Simulation summary

r2SCAN meta-GGA run on Li₄NaNbO₅ [#2] (remark: the crystal is unstable) finished: oxidative stability limit versus lithium = 2.65 V, reductive stability limit versus lithium metal = 0.63 V, width of the stable potential window against lithium = 2.03 V